{"compound": "F-43m InAs(111)A on Fm-3m Li2O(111)", "method": "r2SCAN+rVV10", "work per unit area to separate the interface into two free surfaces [J/m^2]": 0.533, "shortest nearest-neighbour distance across the interface [Å]": 2.42, "potential step due to the interface dipole [eV]": 1.77}
{"compound": "Fm-3m K2S(110) on Pm-3m BaSnO3(110)", "method": "r2SCAN+rVV10 with HSE06 band edges", "valence band offset E_v(K₂S) − E_v(BaSnO₃) [eV]": 0.854, "conduction band offset E_c(K₂S) − E_c(BaSnO₃) [eV]": 1.62}
{"compound": "Ibam Ba2ZnAs2(010) on F-43m BP(110)", "method": "r2SCAN+rVV10 with HSE06 band edges", "valence band offset E_v(Ba₂ZnAs₂) − E_v(BP) [eV]": 1.03, "conduction band offset E_c(Ba₂ZnAs₂) − E_c(BP) [eV]": 0.195}
{"compound": "Immm Na₂PtO₂ (001) on F4̄3m InSb (110)", "method": "r2SCAN+rVV10", "work per unit area to separate the interface into two free surfaces [J/m^2]": 0.516, "shortest nearest-neighbour distance across the interface [Å]": 2.36, "potential step due to the interface dipole [eV]": -2.04}
{"compound": "Fm3̄m Au (111) on Fm3̄m CaO (100)", "method": "r2SCAN+rVV10", "remark": "this method failed a lab check: work of separation", "work per unit area to separate the interface into two free surfaces [J/m^2]": 0.786}
{"compound": "P63/mmc Cr2AlC(0001) on R-3m RbTmO2(10-14), fit 2", "method": "r2SCAN+rVV10", "remark": "this method failed a lab check: work of separation", "work per unit area to separate the interface into two free surfaces [J/m^2]": 1.06}
{"compound": "Fd-3m La2Hf2O7(110) on Ibam Ba2ZnSb2(110), fit 2", "method": "r2SCAN+rVV10", "work per unit area to separate the interface into two free surfaces [J/m^2]": 0.518, "shortest nearest-neighbour distance across the interface [Å]": 2.38, "potential step due to the interface dipole [eV]": -0.0136}
{"compound": "P6₃/mmc MoTe₂ (0001) on R3̄m GeSb₂Te₄ (0001)", "method": "r2SCAN+rVV10", "work per unit area to separate the interface into two free surfaces [J/m^2]": 0.273, "shortest nearest-neighbour distance across the interface [Å]": 3.77, "potential step due to the interface dipole [eV]": 0.000297}
{"compound": "film of P3̄c1 Mg₄Ta₂O₉ (0001) on F4̄3m BN (111)A, coincidence cell 2", "method": "r2SCAN+rVV10 with HSE06 band edges", "valence band offset E_v(Mg₄Ta₂O₉) − E_v(BN) [eV]": -1.65, "conduction band offset E_c(Mg₄Ta₂O₉) − E_c(BN) [eV]": -1.55}
{"compound": "Pnma BiF3(010) on P4/nmm BaHCl(001)", "method": "r2SCAN+rVV10 with HSE06 band edges", "valence band offset E_v(BiF₃) − E_v(BaHCl) [eV]": -3.00}
{"compound": "I4₁/a BaMoO₄ (001) on Ibam SiS₂ (010)", "method": "r2SCAN+rVV10", "work per unit area to separate the interface into two free surfaces [J/m^2]": 0.336, "shortest nearest-neighbour distance across the interface [Å]": 3.10, "potential step due to the interface dipole [eV]": 0.193}
{"compound": "interface of β-Al₀.₅In₀.₅GaO₃ with β-Ga₂O₃ on a (001) β-Ga₂O₃ substrate", "method": "a dielectric-dependent hybrid+SOC", "conduction band offset E_c(β-Ga₂O₃) − E_c(β-Al₀.₅In₀.₅GaO₃) [eV]": 0.0594, "computed bandgap of β-Al₀.₅In₀.₅GaO₃ [eV]": 4.81, "computed bandgap of β-Ga₂O₃ [eV]": 5.04}
{"compound": "Fm-3m Li2S(111) on P-3m1 HfS2(0001), fit 2", "method": "r2SCAN+rVV10", "work per unit area to separate the interface into two free surfaces [J/m^2]": 0.269, "shortest nearest-neighbour distance across the interface [Å]": 2.68, "potential step due to the interface dipole [eV]": -0.444}
{"compound": "Sc₂O₃ (110)/RuAl (110) interface", "method": "r2SCAN+rVV10", "remark": "this method failed a lab check: a work of adhesion's change between two substrates", "reversible work per unit area to separate the interface into two free surfaces [J/m^2]": 1.34, "work of adhesion (limited to the metal's work of cohesion) [J/m^2]": 1.34, "contact angle [deg]": 120}
{"compound": "Cmcm SrSn (001) on I4₁/a CaWO₄ (101)", "method": "r2SCAN+rVV10 with HSE06 band edges", "remark": "this method failed a lab check: a barrier's change between two metals on one substrate", "barrier height Φ_Bn [eV]": 1.18, "barrier height Φ_Bp [eV]": 4.40}
{"compound": "film of F4̄3m GaP (111)A on F4̄3m GaAs (111)B, coincidence cell 4", "method": "r2SCAN+rVV10 with HSE06 band edges", "valence band offset E_v(GaP) − E_v(GaAs) [eV]": -0.513, "conduction band offset E_c(GaP) − E_c(GaAs) [eV]": 0.394}
{"compound": "Im-3m Na(110) on Fm-3m SrF2(111)", "method": "r2SCAN+rVV10 with HSE06 band edges", "remark": "this method failed a lab check: a barrier's change between two metals on one substrate", "barrier height Φ_Bn [eV]": 1.36, "barrier height Φ_Bp [eV]": 7.71}
{"compound": "Bi3 In3 Tm10", "space_group": "P6̄2m", "method": "r²SCAN", "remark": "4f moments left out; the magnetic order is undecided", "magnetic moment per atom [μB/atom]": 0.06}
{"compound": "R3̄m KSmS₂ (101̄4) on P4mm BaTiO₃ (210)", "method": "r2SCAN+rVV10", "work per unit area to separate the interface into two free surfaces [J/m^2]": 1.31, "shortest nearest-neighbour distance across the interface [Å]": 2.35, "potential step due to the interface dipole [eV]": -0.0772}
{"compound": "L12 Cu₃Al", "method": "r2SCAN+rVV10", "work of adhesion to the MgO(001) surface from r2SCAN with the rVV10 van der Waals correction [J/m^2]": 0.81, "wetting ratio with the (001) surface of MgO calculated using r2SCAN with rVV10 nonlocal correlation": 0.21}
{"compound": "Pmn21 Cu2ZnSiS4(110) on Fm-3m NaI(100)", "method": "r2SCAN+rVV10", "work per unit area to separate the interface into two free surfaces [J/m^2]": 0.245, "shortest nearest-neighbour distance across the interface [Å]": 2.75, "potential step due to the interface dipole [eV]": 0.512}
{"compound": "Ir(001) on ZrSiO4(100) (zircon structure)", "method": "r2SCAN+rVV10", "interface spacing [Å]": 1.92}
{"compound": "P4₁2₁2 TeO₂ (101) on P6₃mc MgTe (101̄0), coincidence cell 2", "method": "r2SCAN+rVV10", "work per unit area to separate the interface into two free surfaces [J/m^2]": 0.609, "shortest nearest-neighbour distance across the interface [Å]": 1.93, "potential step due to the interface dipole [eV]": -1.07}
{"compound": "film of C2/c Li₃TaO₄ (001) on Pnma SrZrO₃ (010)", "method": "r2SCAN+rVV10 with HSE06 band edges", "valence band offset E_v(Li₃TaO₄) − E_v(SrZrO₃) [eV]": -0.497, "conduction band offset E_c(Li₃TaO₄) − E_c(SrZrO₃) [eV]": 0.357}
{"compound": "film of Pm3̄m Mg₃NF₃ (100) on Im3̄ IrAs₃ (100)", "method": "r2SCAN+rVV10 with HSE06 band edges", "valence band offset E_v(Mg₃NF₃) − E_v(IrAs₃) [eV]": -3.09, "conduction band offset E_c(Mg₃NF₃) − E_c(IrAs₃) [eV]": 1.66}
{"compound": "HfTl gate on ZrO₂", "method": "r2SCAN with HSE06 band edges", "remark": "a learned potential made the glass; doubtful", "barrier height Φ_Bp [eV]": 4.23}
{"compound": "Im-3m Ta(100) on I-42d AgAlTe2(101)", "method": "r2SCAN+rVV10 with HSE06 band edges", "remark": "this method failed a lab check: a barrier's change between two metals on one substrate", "barrier height Φ_Bn [eV]": 0.749, "barrier height Φ_Bp [eV]": 1.21}
{"compound": "La0.5Y0.5InO3/LaScO3 on Ba0.5Sr0.5Zr0.5Sn0.5O3(001)", "method": "a dielectric-dependent hybrid+SOC", "valence band offset E_v(La₀.₅Y₀.₅InO₃) − E_v(LaScO₃) [eV]": 0.0731, "computed bandgap of La₀.₅Y₀.₅InO₃ [eV]": 4.68, "computed bandgap of LaScO₃ [eV]": 6.06}
{"compound": "ZnAs", "space_group": "Pbca", "method": "HSE", "HSE06 minimum same-k energy spacing from the lowest conduction band to the next near the conduction band minimum (up to 5 eV) [eV]": 0.29}
{"compound": "Im3̄m Ta (100) on P4₂/mnm RuIn₃ (100)", "method": "r2SCAN+rVV10", "remark": "this method failed a lab check: work of separation", "work per unit area to separate the interface into two free surfaces [J/m^2]": 3.72}
{"compound": "Ba3 Nb2 O9 Zn1", "space_group": "P3̄m1", "method": "r²SCAN", "density ρ [g/cc]": 6.50, "decomposition energy (negative if stable) [meV/atom]": -24, "cohesive energy [eV/atom]": 6.08, "experimental value": "density = 6.511 g/cm³ (1:2 ordered hexagonal perovskite, theoretical density from lattice parameters)"}
{"compound": "CuAu(101) on PbO(001) (litharge structure)", "method": "r2SCAN+rVV10 with HSE06 band edges", "barrier height Φ_Bn [eV]": 0.911}